1. Re-doped InGaZnO4 (R3m, 11.1% of In sites substituted, 1.4×10²¹ cm⁻³), host crystal with unmixed Ga and Zn layers at its undoped r2SCAN lattice constants, regularly spaced neutral dopants, without spin-orbit effects: DFT (r2SCAN) (remark: not checked against measurements) calculated center of gravity of the majority-spin in-gap impurity band relative to the valence-band maximum 0.91 eV, calculated offset from the valence band maximum to the bottom of the majority-spin in-gap dopant band 0.75 eV, calculated top of the majority-spin in-gap impurity band relative to the VBM 1.00 eV, fractional occupation of the majority-spin impurity band in the band gap 100 %, fraction of the majority-spin in-gap impurity band localized on Re 66 %, projection of the spin-up (majority) in-gap impurity band onto the atoms adjacent to Re 17 %
2. Pb-doped GaAs (F-43m, 6.25% of Ga sites substituted, 1.4×10²¹ cm⁻³), periodic dopants in charge state q = 0, undoped lattice parameters from r2SCAN, w/o SOC: HSE06 on r2SCAN geometries (remark: not checked against measurements; its carriers are neither clearly free nor bound) calculated center of gravity of the majority-spin in-gap impurity band relative to the valence-band maximum 1.21 eV, calculated offset from the valence band maximum to the bottom of the majority-spin in-gap dopant band 0.62 eV, calculated top of the majority-spin in-gap impurity band relative to the VBM 1.31 eV, fractional occupation of the majority-spin impurity band in the band gap 99 %, fraction of the majority-spin in-gap impurity band localized on Pb 28 %, projection of the spin-up (majority) in-gap impurity band onto the atoms adjacent to Pb 45 %